compound & system & theory & remark & Y 3d binding energy shift with respect to the corresponding site in the pristine bulk [eV] & Y 3d core-level binding energy shift relative to the average over Y sites in the perfect crystal [eV] & initial-state Y 3d binding-energy shift with respect to the corresponding site in the pristine crystal [eV] & screening contribution to the Y 3d binding-energy shift with respect to the corresponding site in the pristine crystal [eV] \\
\hline
C-type Y2O3 & oxygen vacancy, charge +2, atom: Y with 5 O at 2.13 to 2.27 Å, 2.6 Å from the defect & r²SCAN ΔSCF & such values missed their lab check, which had only other elements & 0.73 & 0.71 & 0.75 & -0.02 \\